Simulation summary

At the r²SCAN+D3(BJ) level, calcium cadmium arsenide (Ca$_{2}$CdAs$_{2}$) (space group Cmc2$_{1}$) (remark: doubtful: it includes the strain energy of another functional's geometry) shows a formation energy of -1.14 eV/atom.
According to LDA (VWN), intermetallic VRuIrPt (space group Pmmm) (on the lattice of VFeIrPt) has a density of states within about 0.2 eV of the Fermi level of 0.585 states/eV per atom and a mean Fermi velocity of 4.689 10⁵ m/s.
According to Stillinger-Weber (force field), Cd$_{2}$ZnSeS$_{2}$ (space group Cmc2$_{1}$) has a highest zone-centre vibration of the computed cell of 428.6 cm⁻¹.
According to LDA, Li2TlAsO4 (space group I-42m) (remark: doubtful: it includes the strain energy of another functional's geometry) has a formation energy of -1.79 eV/atom.
At the HSEsol level, strontium niobium oxide (Sr$_{2}$NbO$_{4}$) (space group I4/mmm) (+2% uniaxial strain along [110], other dimensions held) (remark: without LO-TO splitting) shows a highest zone-center phonon frequency of 604 cm-1.
At the LDA level, Cd3PbSe4 (space group R3m) (remark: without LO-TO splitting) shows a highest zone-center phonon frequency of 199 cm-1.
At the r²SCAN level, intermetallic V$_{3}$CrMo (space group Cmcm) shows a calculated band gap of 0.00 eV.
At the PBEsol level, intermetallic TaMoCo$_{2}$ (space group Cmmm) shows a phonon-limited resistivity at 300 K of 15.9 μΩ cm.
According to r²SCAN, In2Al2As3Sb (space group Cm) has a mean electron effective mass of 0.08 m_e.
According to r²SCAN, intermetallic ZrFeRhGa (space group F$\bar{4}$3m) has a volume of 14.6 Å³/atom.
At the r²SCAN level, Sn2Si3Ge3 (space group Pm) shows a calculated band gap of 0.00 eV.
At the BEEF-vdW level, ZnIn4N4S (space group R3m) (+2% biaxial strain in the (0001) plane) shows a volume of 17.6 Å³/atom.